Calculated properties

crystal  case  functional  remark  result
GaAs(110), with one OH on each top Ga and one H on each top As  band of the antisymmetric deformation of CH3 bonded to Si (6 modes per cell) at the reacting site after the step O-H* + SiMe3(NMe2) → O-SiMe3* + HNMe2, 1.4 nm² cell  r²SCAN+rVV10  the product may have lower forms  lowest harmonic frequency in the band 1433 cm^-1; harmonic wavenumber of the highest mode in the band 1462 cm^-1; harmonic frequency ω seen with the IR field perpendicular to the surface plane 1461 cm^-1; harmonic wavenumber for an electric field parallel to the surface 1446 cm^-1
α-cristobalite SiO2(101) with 4.9 single silanols per nm²  band of the rock of CH3 bonded to C (mixed with the rock of CH3 bonded to N; the highest in wavenumber of 3 such; 4 modes per cell) at the reacting site after the step O-H* + Hf(NEtMe)4 → O-Hf(NEtMe)3* + HNEtMe, 1.6 nm² cell  r²SCAN+rVV10  such values missed their lab check in r2SCAN+rVV10; the product may have lower forms  lowest harmonic frequency in the band 1078 cm^-1; harmonic wavenumber of the highest mode in the band 1096 cm^-1
β-Si3N4(0001) with 6.0 NH2 and 6.0 NH per nm²  band of the bend of NH bonded to Mo and N (mixed with the motion of the slab's own bonds; the lower in wavenumber of 2 such; 2 modes per cell) at the reacting site after the step N-MoF5* + N2H4 → N-MoF4(NHNH2)* + HF (earlier: MoF6 binds at N-H and loses F as HF; one surface proton had also moved), 1.5 nm² cell  r²SCAN+rVV10  such values missed their lab check in r2SCAN+rVV10; the product may have lower forms; less sure, as it couples to atoms that were held  lowest harmonic frequency in the band 661 cm^-1; harmonic wavenumber of the highest mode in the band 690 cm^-1
H/Si(100)-(2×1) at 1 ML coverage (one H on each dimerized Si)  band of the bend of SiH bonded to three Si (10 modes per cell) at the reacting site before the step Si-H* + Ir(acac)3 → Si-Ir(acac)2* + Hacac, 1.2 nm² cell  r²SCAN+rVV10  -  lowest harmonic frequency in the band 599 cm^-1; harmonic wavenumber of the highest mode in the band 634 cm^-1
AlN(10-10) passivated with one OH group on every outermost Al and one H atom on every outermost N  band of the antisymmetric Hf-N stretch of N bonded to two C and Hf (mixed with the rock of CH3 bonded to N; skeletal bend at N bonded to two C and Hf; 2 modes per cell) at the reacting site after the step O-H* + Hf(NMe2)4 → O-Hf(NMe2)3* + HNMe2, 0.9 nm² cell  r²SCAN+rVV10  noisy force constants; the product may have lower forms  lowest harmonic frequency in the band 524 cm^-1; harmonic wavenumber of the highest mode in the band 528 cm^-1
hydroxylated α-Al2O3(0001), with 15.3 bridging OH per nm²  band of the bend of CH bonded to two C and Ru (mixed with the C-C stretch of CH bonded to two C and Ru; the 2nd highest in wavenumber of 5 such; 2 modes per cell) at the reacting site after the step O-H* + Ru(EtCp)2 → O-Ru(EtCp)* + EtCpH, 1.4 nm² cell  r²SCAN+rVV10  such values missed their lab check in r2SCAN+rVV10; the product may have lower forms  lowest harmonic frequency in the band 1205 cm^-1; harmonic wavenumber of the highest mode in the band 1234 cm^-1
H-terminated Ge(111) (one H per surface Ge atom)  band of the bend of GeH bonded to three Ge (10 modes per cell) at the reacting site before the step Ge-H* + MoO2Cl2 → Ge-MoO2Cl* + HCl, 1.2 nm² cell  r²SCAN+rVV10  -  lowest harmonic frequency in the band 563 cm^-1; harmonic wavenumber of the highest mode in the band 577 cm^-1